First-principles data

compound & system & theory & remark & result \\
\hline
reaction Ir(MeCp)(cod)* + O* → Ir(cyclo[CCH2CH2CHCHCH2CH2CH])(MeCp)* + OH* on Ir(211) precovered with 7.7 O per nm² & 1.82 nm² cell, cod: 1,5-cyclooctadiene & harmonic transition-state theory on r2SCAN+rVV10//rev-vdW-DF2 & the same calculation in rev-vdW-DF2 missed its lab check on clean surfaces' barriers; an adsorbed state may be short-lived; may be too fast, as any rise to the separated fragments isn't counted & log10 of the forward rate constant in site⁻¹ s⁻¹ at 200 °C and unit coverages -1.1; log10 of the forward rate constant in site⁻¹ s⁻¹ at 300 °C and unit coverages 1.4; log10 of the forward rate constant in site⁻¹ s⁻¹ at 400 °C and unit coverages 3.1 \\
MoO2Br2(a) → MoOBr2(a) + O(a) on the Mo(110) surface with a preadsorbed silicon density of 10.7 atoms/nm² & 1.12 nm² cell & harmonic transition-state theory on r2SCAN+rVV10//rev-vdW-DF2 & the same calculation in rev-vdW-DF2 missed its lab check on clean surfaces' barriers; an adsorbed state may be short-lived; may be too fast, as any rise to the separated fragments isn't counted & log10 of the forward rate constant in s⁻¹ at 200 °C 3.5; log10 of the forward rate constant in s⁻¹ at 300 °C 5.2; log10 of the forward rate constant in s⁻¹ at 400 °C 6.3 \\
conversion of Ru(acac)3* to co-adsorbed Ru(CH3C(O)CHC(CH2)O)(acac)2* and H* on Ru(10-15) covered beforehand with 8.9 H per nm² & 1.69 nm² cell, acac: acetylacetonate & harmonic transition-state theory on rev-vdW-DF2 & this method missed its lab check on clean surfaces' barriers; may be too fast, as any rise to the separated fragments isn't counted & log10 of the forward rate constant in s⁻¹ at 200 °C 11.8; log10 of the forward rate constant in s⁻¹ at 300 °C 11.9; log10 of the forward rate constant in s⁻¹ at 400 °C 12.0; log10 of the reactive sticking coefficient at 300 °C, neglecting site blocking by the layer 0.0 \\
reaction Ni(EtCp)2* → Ni(EtCp)* + (EtCp)* on Ni/Si-terminated NiSi(111) precovered with 2.6 Si per nm² & 1.54 nm² cell & harmonic transition-state theory on rev-vdW-DF2 & this method missed its lab check on clean surfaces' barriers; DFT didn't follow the whole path; may be too fast, as any rise to the separated fragments isn't counted & log10 of the forward rate constant in s⁻¹ at 200 °C -1.3; log10 of the forward rate constant in s⁻¹ at 300 °C 1.1; log10 of the forward rate constant in s⁻¹ at 400 °C 2.9; log10 of the reactive sticking probability at 300 °C -3.6 \\
surface reaction BHOC(CF3)(CHC(CF3)(O))(ads) → hfac(ads) + BH(ads) on Rh(100) & hfac: hexafluoroacetylacetonate & harmonic transition-state theory on rev-vdW-DF2 & this method missed its lab check on barriers; further bonds break past the saddle & log10 of the forward rate constant in s⁻¹ at 200 °C 5.8; log10 of the forward rate constant in s⁻¹ at 300 °C 7.1; log10 of the forward rate constant in s⁻¹ at 400 °C 7.9; log10 of the reverse rate constant in s⁻¹ at 300 °C, per site at unit coverages 4.0 \\
CH3CCH2(ads) → CH3CCH(ads) + H(ads) on C54-TiSi2(131) (Si/Ti termination, a < b < c) & - & harmonic transition-state theory on r2SCAN+rVV10//rev-vdW-DF2 & the same calculation in rev-vdW-DF2 missed its lab check on barriers & log10 of the forward rate constant in s⁻¹ at 200 °C 9.2; log10 of the forward rate constant in s⁻¹ at 300 °C 9.9; log10 of the forward rate constant in s⁻¹ at 400 °C 10.5; log10 of the reverse rate constant in s⁻¹ at 300 °C, per site at unit coverages 8.3 \\
elementary step CH3CH2CH2CH3* → CH3CH2CH2CH2* + H* on the Al/Cu-terminated θ-CuAl2(101) surface & - & harmonic transition-state theory on r2SCAN+rVV10//rev-vdW-DF2 & the same calculation in rev-vdW-DF2 missed its lab check on barriers & log10 of the forward rate constant in s⁻¹ at 200 °C -2.5; log10 of the forward rate constant in s⁻¹ at 300 °C 0.0; log10 of the forward rate constant in s⁻¹ at 400 °C 1.7; log10 of the reverse rate constant in s⁻¹ at 300 °C, per site at unit coverages -0.4; log10 of the reactive sticking probability at 300 °C -12.6 \\
elementary step CH3C(CH)O* → CH2C(CH)O* + H* on the Al/Cu-terminated η2-CuAl(001) surface, with cell axes ordered b < c < a & - & harmonic transition-state theory on rev-vdW-DF2 & this method missed its lab check on barriers & log10 of the forward rate constant in s⁻¹ at 200 °C -0.7; log10 of the forward rate constant in s⁻¹ at 300 °C 1.5; log10 of the forward rate constant in s⁻¹ at 400 °C 3.1; log10 of the reverse rate constant in s⁻¹ at 300 °C, per site at unit coverages 4.3 \\